Calculations on BaPtBi [P6̄m2, No. 187] with GGA-PBEsol yield a magnetic moment per atom of 0.00 Bohr magnetons per atom. With r2SCAN+U, we obtain for Ba₃Fe₂TiO₈ [Ama2, No. 40] a magnetic moment per atom of 0.00 Bohr magnetons per atom. With r²SCAN, we obtain for Cu₆MnTaTe₈ [F4̄3m, No. 216] a magnetic moment per atom of 0.00 Bohr magnetons per atom. Calculations on Cs₂MgH₄ [Pnma, No. 62] with r2SCAN+rVV10 yield a magnetic moment per atom of 0.00 Bohr magnetons per atom. Calculations on monoclinic gallium telluride with r2SCAN+rVV10 yield a magnetic moment per atom of 0.00 Bohr magnetons per atom. Calculations on GaSiO₃ [P3̄1m, No. 162] with r2SCANh yield a magnetic moment per atom of 0.00 Bohr magnetons per atom. Calculations on HfTeS [P3m1, No. 156] with DFT-LDA yield a magnetic moment per atom of 0.00 Bohr magnetons per atom. With r²SCAN, we obtain for HfSe₂S [P2₁/m, No. 11] a magnetic moment per atom of 0.00 Bohr magnetons per atom. Calculations on LaBiSe [P4/nmm] with r²SCAN yield a magnetic moment per atom of 0.00 Bohr magnetons per atom. Calculations on SrIn₂As₂ [R3̄m, No. 166] with r²SCAN yield a magnetic moment per atom of 0.00 Bohr magnetons per atom. With r²SCAN, we obtain for BaMn2Bi2 [P-3m1] a magnetic moment per atom of 0.00 Bohr magnetons per atom. Calculations on Sc₄ZrN₄ [C2/m, No. 12] with r²SCAN yield a magnetic moment per atom of 0.00 Bohr magnetons per atom.